Task: estimate the PET-OMat-S (machine-learned potential) result for CdHgNi4O8 in I-4m2, no. 119.
Answer: lowest q = 0 optical phonon frequency ν_opt (minus sign if imaginary) 85.24 cm^-1

Task: estimate the r²SCAN result for K2AuSbCl6 in Fm-3m, no. 225.
Answer: calculated lowest direct band-gap energy E_dir 1.669 eV

Q: What does GGA-PBE give for CdMn3Te4 in P-3m1, no. 164 (at a pressure of 6 GPa)?
A: The cell length a is 4.011 angstrom, the unit-cell edge length c is 12.86 angstrom, the mass density is 7.298 g/cm³, the avg. NN distance r_NN is 2.797 angstrom, the min. Te–1NN distance is 2.764 angstrom and the distance from tellurium to the furthest atom in its first coordination sphere is 2.956 angstrom.

Task: estimate the GFN1-xTB (tight binding) result for Sn3Si5 in P-43m, no. 215 (-2.4% strain applied along the [111] axis).
Answer: cell volume per atom 25.3 Å^3/atom